formula & space group & system & functional & remark & result \\
\hline
reaction Cu(cod)* → Cu(cyclo[CH2CH2CHCHCH2CHCHCH])* + H* on Al/Cu-terminated θ-CuAl2(101) & - & cod: 1,5-cyclooctadiene & optB88-vdW//rev-vdW-DF2 & the same calculation in rev-vdW-DF2 missed its lab check & E$_{TS}$ − E$_{IS}$, with the adsorbed reactant as initial state 0.98 eV \\
alpha-alumina & No. 167 & complex of O-site N and O-site C, charge 0, C1 symmetry, local vibrational mode: the only one & HSE06 at r2SCAN's lattice & its lab check passed, but had no case like this & harmonic wavenumber 969 cm⁻¹ \\
Pca2₁ HfO$_{2}$ with Mg on 3.12% and Nb on 6.25% of the cation sites & - & stress-free, Hf$_{29}$Nb$_{2}$MgO$_{64}$ SQS supercell, one configuration & r2SCAN & not checked against measurements & ⟨ε$_{∞}$⟩ 4.79 \\
diffusion of the pair of substitutional Ru and a vacancy on Al sites along the Σ3 (112)[1$\bar{1}$0] symmetric tilt grain boundary in CsCl-type RhAl & - & - & PBEsol & not checked against measurements; the defect's lowest form includes an antisite, and might come apart; a path might leave an antisite behind; not relaxed in its magnetic state; a lower path may exist & minimum migration barrier over directions, relative to the bulk value -0.90 eV; migration barrier in the easiest direction minus the bulk's, plus the segregation energy -1.96 eV \\
amorphous In-Ga oxide (In:Ga = 1:5) & - & O atom (neighbours Ga at 1.87 Å (which has 4 O), Ga at 1.98 Å (4 O), Ga at 1.99 Å (4 O), In at 2.28 Å (6 O); H at 2.28 Å; 2.28 Å from the defect) at an O vacancy holding two H (charge 0; as two H on metals; the missing O was bonded to 3 Ga; nearest metals Ga at 2.0 Å, Ga at 2.1 Å, Ga at 2.5 Å, Ga at 3.4 Å and In at 3.5 Å) & LAK ΔSCF on r2SCAN geometries & not checked against measurements; a learned potential made the glass & O 1s core-level binding energy shift relative to the O average in the defect-free film 0.33 eV \\
bilayer of GaSe-type GaInTe2 (Te-Ga-In-Te from the bottom) in AbbA CbbC stacking & - & stacking listed bottom to top, anions in uppercase & LDA & not checked against measurements & energy of the valence band top measured from the vacuum level above -5.152 eV; energy of the conduction band bottom with the top-side vacuum level set to zero -4.374 eV \\
amorphous InGaZnO$_{4}$ cooled from the melt at 3 K/ps & - & Ga atom (bonded to 4 O; 3.83 Å from the defect) at an O vacancy holding one H (charge -1; as H on metal; the missing O was bonded to 2 In and 1 Zn; nearest metals In at 1.8 Å, In at 1.9 Å, Zn at 2.2 Å, Ga at 3.3 Å and Zn at 3.5 Å) & r2SCAN & such values missed their lab check; a learned potential made the glass; it may ionize in a larger cell; metals trap two of the electrons, and in HSE06 such forms are almost never as stable as charge +1 & ⁷¹Ga QCC (C_Q) -26.1 MHz; EFG asymmetry parameter η 0.76 \\
single Sn_Si defect 5.3 Å beneath the Si-terminated ZrSi$_{2}$(021) surface & - & c < a < b setting & rev-vdW-DF2 & this method missed its lab check on pure metals; not fully relaxed & E$_{sub}$ (Sn replacing Si, solid α-Sn and solid Si references) 0.65 eV \\
Cu(P(CH3)3)Cp adsorbed on Al/Cu-terminated η2-CuAl(001) (axes b < c < a) & - & - & detailed balance with unit sticking on r2SCAN+rVV10//rev-vdW-DF2 & the same calculation in rev-vdW-DF2 missed its lab check on binding energies & log10 of the thermal desorption rate constant k$_{des}$ in s⁻¹ at 200 °C -2.8; log10 of the thermal desorption rate constant k$_{des}$ in s⁻¹ at 300 °C 0.8; log10 of the thermal desorption rate constant k$_{des}$ in s⁻¹ at 400 °C 3.4 \\
bromine-terminated silicon (100) in the 2×1 reconstruction (one Br at each end of every dimer) & - & one impact of a neutral 50 eV Ar atom, incident at 30° from the normal, on a line that passes 1.79 Å from Br 2.1 Å above the top and 1.40 Å from Si at the top, slab at 0 K, depths below the host's highest atom, negative above it & r2SCAN molecular dynamics & one trajectory, not a mean & substrate kinetic energy E$_{k}$ at 0.8 fs 0.00 eV; substrate kinetic energy E$_{k}$ at 5 fs 0.00 eV; substrate kinetic energy E$_{k}$ at 9.2 fs 0.00 eV; substrate kinetic energy E$_{k}$ at 13.4 fs 0.02 eV; substrate kinetic energy E$_{k}$ at 17.7 fs 0.19 eV; substrate kinetic energy E$_{k}$ at 22.2 fs 0.95 eV \\
non-crystalline ZrO$_{2}$ layer over a non-crystalline Al$_{2}$O$_{3}$ underlayer & - & O atom (bonded to 3 Zr at 2.02 to 2.12 Å; 2.7 Å from the defect's centre; 4.3 Å into the amorphous ZrO2 from the interface) at an O vacancy (charge +1; spin moment 1 μB; 5.6 Å into the amorphous ZrO2 from the interface) in a stack & PBEsol ΔSCF on HSE06 geometries & atoms' shifts narrowly missed their lab check; one small model of the interface; the mean of any spin-split line; includes a wider rearrangement of the stack & O 1s core-level shift with respect to the mean binding energy in the interior of a-ZrO$_{2}$ without the defect -0.15 eV \\
quartz (silica) & No. 154 & Si-site Cd, charge -1, spin 1/2, about C1 symmetry, nucleus: O with 2 Si at 1.60 to 1.62 Å, 2.55 Å from the atom with the most spin & r2SCAN on HSE06 geometries & - & electric quadrupole interaction constant eQV_zz/h of O-17 -4.94 MHz; Voronoi spin population of the atom 0.061 electrons \\
Rh(100) with adsorbed C$_{2}$H$_{4}$ & - & - & r2SCAN+rVV10//rev-vdW-DF2 & the same calculation in rev-vdW-DF2 missed its lab check on binding energies & ΔG$_{ads}$ (harmonic approximation, 200 °C, 10 Pa) -0.50 eV; ΔG$_{ads}$ (harmonic approximation, 300 °C, 10 Pa) -0.27 eV; ΔG$_{ads}$ (harmonic approximation, 400 °C, 10 Pa) -0.03 eV \\
F at the (10-13)[1-210] symmetric tilt grain boundary in hcp Ru & - & substituting for Ru, 4.5 solute atoms per nm² & LAK + Landauer transport & the same calculation in r2SCAN missed its lab check on pure metals' clean boundaries; may not be converged & ΔRA relative to the clean boundary 0.343 fΩ m²; resistance-area product 0.661 fΩ m²; mean electron reflectivity 53.9 %; Landauer conductance divided by cross-sectional area 0.8153 ×10¹⁵ S/m² \\
aluminum nitride (AlN) & - & Al-site Tc, charge +1, spin 1/2, about Cs symmetry, nucleus: Al with 4 N at 1.89 to 1.91 Å, 3.22 Å from the atom with the most spin & r2SCAN on HSE06 geometries & the isotropic part lacks core polarization & isotropic ²⁷Al HFCC 12.5 MHz; axial part b of the aluminum-27 hyperfine interaction (A∥ = A$_{iso}$ + 2b) 1.75 MHz \\
dissociation of adsorbed AlH(CH$_{3}$)$_{2}$ into adsorbed AlH(CH$_{3}$) and CH$_{3}$ on Al-terminated Al$_{3}$Ti(110) with 6.4 preadsorbed I atoms per nm² & - & supercell area of 1.4 nm² & harmonic transition-state theory on optB88-vdW//rev-vdW-DF2 & the same calculation in rev-vdW-DF2 missed its lab check on clean surfaces' barriers; the surface itself rearranges; the layer rearranges into a lower form than its reference; an adsorbed state may be short-lived; the layer has a lower arrangement that the search missed; counts from the reactant's rearranged layer & log₁₀ of the forward rate constant k$_{f}$ (s⁻¹) at 200 °C 5.9; log₁₀ of the forward rate constant k$_{f}$ (s⁻¹) at 300 °C 6.9; log₁₀ of the forward rate constant k$_{f}$ (s⁻¹) at 400 °C 7.7 \\
orthorhombic nickel monosilicide (NiSi) & No. 62 & Cl randomly substituted for Si, 24% of Si sites, equivalent to 12.0 per 100 total lattice sites, no thermal vibrations, isotropic average & LDA + Kubo-Greenwood on PBEsol geometries & a cell changed shape, which a film might not allow & ρ$_{0}$ 189 μΩ-cm; specific residual resistivity of the defects ρ$_{0}$/c 16 μΩ cm per % of sites \\
bare ZnO(10$\bar{1}$0) in the wurtzite structure & - & ordered monolayer of the carboxylic acid C19H38O2 (R-COOH → RCOO* + H*, R = octadecyl, H* on a surface anion), 3-molecule cell, 4.47 molecules/nm² & BEEF-vdW on rev-vdW-DF2 geometries & not checked against measurements & ΔE$_{rxn}$ per molecule (vs uncoated surface + gas, negative if favourable) -3.03 eV \\
reaction Ta((CH3)3CN)(HN(CH3)2)(N(CH3)2)(NH2)* → Ta((CH3)3CN)(N(CH3)2)(NH2)* + HN(CH3)2* on N-terminated ε-TaN(10-11) & - & - & harmonic transition-state theory on RPBE//rev-vdW-DF2 & - & log₁₀ of the forward rate constant k$_{f}$ (s⁻¹) at 200 °C 10.3; log₁₀ of the forward rate constant k$_{f}$ (s⁻¹) at 300 °C 10.9; log₁₀ of the forward rate constant k$_{f}$ (s⁻¹) at 400 °C 11.4; log10(k$_{rev}$/s⁻¹) at 300 °C, per site at unit coverages -5.1 \\
N on O's site with added H near the interface of amorphous Al2O3 on β-Ga2O3(-201) & - & 5.9 Å from interface 1 on the β-Ga$_{2}$O$_{3}$ side & r2SCAN & one site in one model; its depth differs with its charge; not checked against measurements & passivation reaction energy (negative if exothermic) exchanging atoms with H2 molecules (Fermi level at mid-gap of β-Ga2O3) -1.21 eV \\
isolated slab with 8 metal-atom layers built from bulk antipolar Pbca Hf$_{0.5}$Zr$_{0.5}$O$_{2}$ in the (210) orientation & - & hkl relative to a 10.0 Å × 5.2 Å × 5.1 Å cell, alternating Hf and Zr cation planes, each surface covered with 6 H$_{2}$O per 73 Å² cell & r2SCAN+rVV10 & not checked against measurements; sensitive to the arrangement of H & vacuum-level difference ΔE$_{vac}$ between the two sides (absolute value) 0.16 eV; IE shift vs. bare film (from bulk E$_{v}$, avg. of both faces) 0.07 eV \\
reaction of TaH$_{3}$F$_{2}$ with H$_{2}$ to form TaH$_{4}$F and HF in the gas phase & - & - & collision-limit rate theory on CCSD(T)//ωB97X-D3(BJ) & the same calculation in ωB97M-V missed its lab check on rates; no saddle was found, and the real rate may be far lower & base-10 logarithm of an upper limit to the limiting high-pressure rate constant k$_{∞}$ in cm³ molecule⁻¹ s⁻¹ at 100 °C -38.7; base-10 logarithm of an upper limit to the limiting high-pressure rate constant k$_{∞}$ in cm³ molecule⁻¹ s⁻¹ at 200 °C -32.0; base-10 logarithm of an upper limit to the limiting high-pressure rate constant k$_{∞}$ in cm³ molecule⁻¹ s⁻¹ at 300 °C -27.7; base-10 logarithm of an upper limit to the limiting high-pressure rate constant k$_{∞}$ in cm³ molecule⁻¹ s⁻¹ at 400 °C -24.6 \\
BuSH adsorbed on bare monoclinic HfO2(-111) & - & molecularly adsorbed at 0.76 per nm² & r2SCAN+rVV10 & - & shortest bond from adsorbate S to surface Hf 2.78 Å; smallest H-acceptor separation among adsorbate-donated S-H···O hydrogen bonds 1.87 Å; largest change in S–H bond distance upon adsorption 0.033 Å \\
single Al adatom at a square-microfacet (A-type) step on the Mg(0001) surface & - & - & transition-state theory on PBEsol with r2SCAN+rVV10's prefactor & the same calculation in r2SCAN+rVV10 missed its lab check on barriers; the adatom is metastable, as it's lower once it enters or rearranges the surface; the prefactor is assumed, and may be tenfold off & exchange-mediated step-descent rate per path, 25 °C 4.6e+10 s⁻¹; exchange-mediated step-descent rate per path, 100 °C 1e+11 s⁻¹ \\
a-In–Ga–Zn–O with cation ratio In:Ga:Zn = 1:2:1 & - & In atom (bonded to 4 O; to 5 O without the defect; 2.45 Å from the defect) at an O vacancy (charge 0; the missing O was bonded to 1 In, 1 Ga and 1 Zn; nearest metals Ga at 1.6 Å, Zn at 1.8 Å, In at 2.5 Å, Zn at 3.2 Å and Ga at 3.3 Å) & r2SCAN & such values missed their lab check, which had only other elements; a learned potential made the glass & ¹¹⁵In NQCC (C_Q) -225 MHz; EFG asymmetry parameter η 0.20 \\
reaction Ni(acac)2(g) + 23 O3(g) → Ni(s) + 10 CO2(g) + 23 O2(g) + 7 H2O(g) & - & acac: acetylacetonate & optB88-vdW//rev-vdW-DF2 & this method missed its lab check, putting depositions too far uphill & electronic reaction energy ΔE$_{r}$ -78.29 eV; ΔG$_{rxn}$ (200 °C, each gas at 1 bar) -89.03 eV; ΔG$_{rxn}$ (300 °C, each gas at 1 bar) -91.32 eV; ΔG$_{rxn}$ (400 °C, each gas at 1 bar) -93.56 eV \\
O vacancy near the amorphous La$_{2}$O$_{3}$/amorphous SiO$_{2}$ interface & - & z = 2.4 Å into amorphous La$_{2}$O$_{3}$, with z = 0 at interface 1 & HSE06 & one site in one model; shallow levels aren't counted; a charge that is stable in HSE06 wasn't tried in r2SCAN; a lower structure may be missing; a broken-symmetry spin state & stable defect charge at E$_{F}$ − E$_{V}$ = 0, with E$_{V}$ that of a-La$_{2}$O$_{3}$ 2 e; equilibrium charge state at E$_{F}$ = E$_{C}$ in a-La$_{2}$O$_{3}$ -2 e \\
reaction of H$_{3}$PO$_{4}$ with SiH(GeH$_{3}$)$_{2}$–OH (model compound for SiGe) that cleaves the Si–O linkage in aqueous solution & - & explicit solvation by 3 extra waters, 1 molar etchant, direct channel, not via an adduct & ωB97M-V/SMD//B3LYP-D4 & this method missed its lab check & reactant-complex free energy at 25 °C, referenced to the free reactants 17.1 kJ mol⁻¹; TS Gibbs energy relative to the separated reactants at 25 °C (Si-O formation, Si-O rupture, H transfer) 56.8 kJ mol⁻¹; free energy of the product complex with respect to the isolated reactants at 25 °C 7.0 kJ mol⁻¹ \\
substitutional Ga on an Hf site near the amorphous HfO$_{2}$/amorphous InGa$_{3}$Zn$_{2}$O$_{8}$ interface & - & d = 6.1 Å from interface 1 into a-HfO$_{2}$, local coordination 7 × O & HISS & one site in one model; includes a wider rearrangement of the stack; involves a charge at which the stack's own anions bond to each other; the same calculation in HSE06 missed its lab check & defect level (+2/+1) above E$_{V}$ of a-InGa$_{3}$Zn$_{2}$O$_{8}$ 1.91 eV; defect level (+1/-1) above E$_{V}$ of a-InGa$_{3}$Zn$_{2}$O$_{8}$ 2.34 eV \\
a-GaZnO (Ga:Zn = 1:1) & - & Ga atom (bonded to 5 O at 1.95 to 2.02 Å), pristine structure from quench run 5 & r2SCAN & such values missed their lab check; a learned potential made the glass & ⁷¹Ga QCC (C_Q) 16.7 MHz; EFG asymmetry parameter η 0.11 \\
γ-InSe (R3m) with As on 2% of the Se sites (3.4×10²⁰ cm⁻³) & - & bulk layered crystal, periodic array of neutral dopants, site beside 3 In (in its layer's lower half, along z), at the undoped r2SCAN+rVV10 lattice, site symmetry 3m, no spin-orbit coupling & LAK on r2SCAN+rVV10 geometries & not checked against measurements; another form is close in energy, and other methods may prefer it; the mass is rough, as the band is strongly mixed & band velocity at E$_{F}$ normalised to the undoped value after correction for band folding by the dopant array 0.97 \\
interstitial H in a TiN(001)/a-Al$_{2}$O$_{3}$/TiN(001) stack with an excess of 5.2 O per nm² & - & in the electrode, 3.2 Å from interface 1, 8.6×10¹³ cm⁻² & r2SCAN & one site in one model; not checked against measurements & formation energy at the metal gate Fermi level, chemical potential from H$_{2}$ molecules 2.32 eV \\